Computed values

interstitial phosphorus impurity at the Σ3 (111)[1-10] symmetric tilt grain boundary in body-centered cubic tungsten, one P atom per 0.17 nm² of boundary, pulled along its normal at 0 K with the lateral lattice held, 30-site bicrystal 4.5 Å across at its narrowest with boundaries 14 Å apart, strain counted from the clean bicrystal's length | r²SCAN (remark: a rearranged structure's, as its atoms slid first) | distance between the W-W neighbours that the load stretches most (at the highest stress): 3.58 Å | radius of the largest void, to the nearest nucleus (at the highest stress): 2.3 Å | largest lateral slip between neighbouring atoms (at the highest stress): 0.5 Å